formula	case	functional	remark	result
B + Ga system (two neutral atoms in free space)	lowest electronic state found	scalar-relativistic r²SCAN	-	E(next) − E(lowest) for the electron configurations found at R = 0.5 Å 0.28 eV; E(next) − E(lowest) for the electron configurations found at R = 0.6 Å 0.49 eV; E(next) − E(lowest) for the electron configurations found at R = 0.7 Å 0.55 eV; E(next) − E(lowest) for the electron configurations found at R = 0.8 Å 0.66 eV; E(next) − E(lowest) for the electron configurations found at R = 0.9 Å 0.64 eV; E(next) − E(lowest) for the electron configurations found at R = 1 Å 0.45 eV
B + Al system (two neutral atoms in free space)	lowest electronic state found	scalar-relativistic r²SCAN	-	E(next) − E(lowest) for the electron configurations found at R = 0.7 Å 0.28 eV; E(next) − E(lowest) for the electron configurations found at R = 0.8 Å 0.07 eV; E(next) − E(lowest) for the electron configurations found at R = 0.9 Å 0.17 eV; E(next) − E(lowest) for the electron configurations found at R = 1 Å 0.50 eV; E(next) − E(lowest) for the electron configurations found at R = 1.1 Å 0.96 eV; E(next) − E(lowest) for the electron configurations found at R = 1.2 Å 0.49 eV
Na + Si system (two neutral atoms in free space)	lowest electronic state found	scalar-relativistic r²SCAN	-	E(next) − E(lowest) for the electron configurations found at R = 0.7 Å 0.20 eV; E(next) − E(lowest) for the electron configurations found at R = 0.8 Å 0.12 eV; E(next) − E(lowest) for the electron configurations found at R = 0.9 Å 0.20 eV; E(next) − E(lowest) for the electron configurations found at R = 1 Å 0.17 eV; E(next) − E(lowest) for the electron configurations found at R = 1.1 Å 0.11 eV; E(next) − E(lowest) for the electron configurations found at R = 1.2 Å 0.07 eV
Mg + Sn system (two neutral atoms in free space)	lowest electronic state found	scalar-relativistic r²SCAN	-	E(next) − E(lowest) for the electron configurations found at R = 1.5 Å 0.22 eV; E(next) − E(lowest) for the electron configurations found at R = 1.6 Å 0.40 eV; E(next) − E(lowest) for the electron configurations found at R = 1.8 Å 0.82 eV
an isolated pair of neutral Nb and In atoms	lowest electronic state found	scalar-relativistic r²SCAN	-	E(next) − E(lowest) for the electron configurations found at R = 0.4 Å 0.01 eV; E(next) − E(lowest) for the electron configurations found at R = 0.45 Å 0.26 eV; E(next) − E(lowest) for the electron configurations found at R = 0.6 Å 0.38 eV; E(next) − E(lowest) for the electron configurations found at R = 0.7 Å 0.11 eV; E(next) − E(lowest) for the electron configurations found at R = 0.8 Å 0.01 eV; E(next) − E(lowest) for the electron configurations found at R = 0.9 Å 0.01 eV
Ne + Ba system (two neutral atoms in free space)	lowest electronic state found	scalar-relativistic r²SCAN	-	E(next) − E(lowest) for the electron configurations found at R = 1 Å 0.04 eV; E(next) − E(lowest) for the electron configurations found at R = 1.1 Å 0.13 eV; E(next) − E(lowest) for the electron configurations found at R = 1.2 Å 0.28 eV; E(next) − E(lowest) for the electron configurations found at R = 1.3 Å 0.43 eV; E(next) − E(lowest) for the electron configurations found at R = 1.4 Å 0.54 eV; E(next) − E(lowest) for the electron configurations found at R = 1.5 Å 0.61 eV
Zn + Au system (two neutral atoms in free space)	lowest electronic state found	scalar-relativistic r²SCAN	-	E(next) − E(lowest) for the electron configurations found at R = 0.45 Å 0.23 eV; E(next) − E(lowest) for the electron configurations found at R = 0.9 Å 0.80 eV; E(next) − E(lowest) for the electron configurations found at R = 1 Å 0.72 eV; E(next) − E(lowest) for the electron configurations found at R = 1.1 Å 0.49 eV; E(next) − E(lowest) for the electron configurations found at R = 1.2 Å 0.63 eV
Zr + Zr system (two neutral atoms in free space)	lowest electronic state found	scalar-relativistic r²SCAN	the basis may hold a barely bound electron too tightly	E(next) − E(lowest) for the electron configurations found at R = 0.35 Å 0.67 eV
Tc + Pb system (two neutral atoms in free space)	lowest electronic state found	scalar-relativistic r²SCAN	-	E(next) − E(lowest) for the electron configurations found at R = 0.4 Å 0.29 eV; E(next) − E(lowest) for the electron configurations found at R = 0.45 Å 0.03 eV; E(next) − E(lowest) for the electron configurations found at R = 1.2 Å 0.97 eV; E(next) − E(lowest) for the electron configurations found at R = 1.5 Å 0.16 eV; E(next) − E(lowest) for the electron configurations found at R = 1.6 Å 0.22 eV; E(next) − E(lowest) for the electron configurations found at R = 1.8 Å 0.01 eV
Ti + Xe system (two neutral atoms in free space)	lowest electronic state found	scalar-relativistic r²SCAN	-	E(next) − E(lowest) for the electron configurations found at R = 2.4 Å 0.23 eV; E(next) − E(lowest) for the electron configurations found at R = 2.6 Å 0.19 eV; E(next) − E(lowest) for the electron configurations found at R = 2.8 Å 0.15 eV; E(next) − E(lowest) for the electron configurations found at R = 3 Å 0.11 eV
Fe + Ga system (two neutral atoms in free space)	lowest electronic state found	scalar-relativistic r²SCAN	-	E(next) − E(lowest) for the electron configurations found at R = 2.2 Å 0.33 eV
an isolated pair of neutral Zn atoms	lowest electronic state found	scalar-relativistic r²SCAN	-	E(next) − E(lowest) for the electron configurations found at R = 0.25 Å 0.12 eV; E(next) − E(lowest) for the electron configurations found at R = 0.3 Å 0.34 eV; E(next) − E(lowest) for the electron configurations found at R = 0.35 Å 0.32 eV; E(next) − E(lowest) for the electron configurations found at R = 0.4 Å 0.59 eV; E(next) − E(lowest) for the electron configurations found at R = 0.45 Å 0.12 eV; E(next) − E(lowest) for the electron configurations found at R = 0.5 Å 0.34 eV
Se + Sb system (two neutral atoms in free space)	lowest electronic state found	scalar-relativistic r²SCAN	-	E(next) − E(lowest) for the electron configurations found at R = 0.8 Å 0.36 eV; E(next) − E(lowest) for the electron configurations found at R = 0.9 Å 0.94 eV
Mg + Al system (two neutral atoms in free space)	lowest electronic state found	scalar-relativistic r²SCAN	-	E(next) − E(lowest) for the electron configurations found at R = 0.7 Å 0.32 eV; E(next) − E(lowest) for the electron configurations found at R = 0.8 Å 0.72 eV; E(next) − E(lowest) for the electron configurations found at R = 0.9 Å 0.90 eV; E(next) − E(lowest) for the electron configurations found at R = 1 Å 0.98 eV; E(next) − E(lowest) for the electron configurations found at R = 1.8 Å 0.59 eV; E(next) − E(lowest) for the electron configurations found at R = 2 Å 0.13 eV
Br + Te system (two neutral atoms in free space)	lowest electronic state found	scalar-relativistic r²SCAN	-	E(next) − E(lowest) for the electron configurations found at R = 0.3 Å 0.52 eV; E(next) − E(lowest) for the electron configurations found at R = 0.35 Å 0.82 eV; E(next) − E(lowest) for the electron configurations found at R = 0.4 Å 0.56 eV; E(next) − E(lowest) for the electron configurations found at R = 0.5 Å 0.57 eV; E(next) − E(lowest) for the electron configurations found at R = 0.6 Å 0.35 eV; E(next) − E(lowest) for the electron configurations found at R = 0.7 Å 0.13 eV
Mg + Sb system (two neutral atoms in free space)	lowest electronic state found	scalar-relativistic r²SCAN	-	E(next) − E(lowest) for the electron configurations found at R = 0.3 Å 0.36 eV; E(next) − E(lowest) for the electron configurations found at R = 0.45 Å 0.44 eV; E(next) − E(lowest) for the electron configurations found at R = 0.5 Å 0.32 eV; E(next) − E(lowest) for the electron configurations found at R = 1.1 Å 0.77 eV; E(next) − E(lowest) for the electron configurations found at R = 1.2 Å 0.60 eV; E(next) − E(lowest) for the electron configurations found at R = 1.3 Å 0.45 eV